Calculated properties

ordered Na$_{0.5}$Li$_{0.5}$CuS (space group Imm2, orthorhombic) was studied in HSE12s, where its volume equals 16.6 Å³/atom.